Calculated properties

At the optB88-vdW//rev-vdW-DF2 level, CCHC(CC)CHCHCC adsorbed on the Ru(0001) surface (remark: the same calculation in rev-vdW-DF2 missed its lab check) shows a formation energy (against CH4(g) and H2(g)) of 10.20 eV.
According to r2SCAN+rVV10//rev-vdW-DF2, atomic O adsorbate/Mo(110) system (remark: the same calculation in rev-vdW-DF2 missed its lab check) has a formation energy (against H2O(g) and H2(g)) of -1.92 eV.
According to RPBE//rev-vdW-DF2, CCHC adsorbed on Rh(111) precovered with 4.0 I per nm² (1.01 nm² cell) (remark: the same calculation in rev-vdW-DF2 missed its lab check on clean surfaces) has a formation energy (against CH4(g) and H2(g)) of 5.60 eV and a change in adsorption energy from the clean surface (positive if weaker) of 0.70 eV.
According to optB88-vdW//rev-vdW-DF2, ZnCl adsorbed on the Ir(111) surface (remark: the same calculation in rev-vdW-DF2 missed its lab check) has a formation energy (against Zn(s), HCl(g) and H2(g)) of -1.82 eV.
At the DFT (r2SCAN) level, a-InGaZnO4 containing one excess H2O as molecular water or two hydroxyls (at a site beside a void where it rests at charge 0 as two hydroxyls, with O bonded to Ga at 1.83 Å, Zn at 1.92 Å, and O bonded to Ga at 1.91 Å, In at 2.11 Å, Fermi level at the conduction band minimum, against water vapour) (remark: a learned potential made the glass; not checked against measurements, and a related check on crystals missed; without dispersion; one site in one model; includes a lasting rearrangement of the glass) shows a formation energy (charge 0) of -1.50 eV.